{"compound": "dimer-reconstructed Si0.5Ge0.5(100) bearing OH on Si and H on Ge in all dimers, in an alternating left-right pattern along the row", "system": "C atom (in CO2; bonded to 2 O, and to Ge of the surface) of reacted CO2 (inserted into a surface Ge-Si bond), coverage 0.82 × 10¹⁴ cm⁻²", "method": "r2SCAN+rVV10", "remark": "one random arrangement of the alloy; other products may be lower", "minimum C–O bond length [Å]": 1.21, "longest C–O bond [Å]": 1.35, "C–Ge bond length to the surface [Å]": 2.00, "height relative to the topmost heavy atom of the surface before adsorption [Å]": -0.2}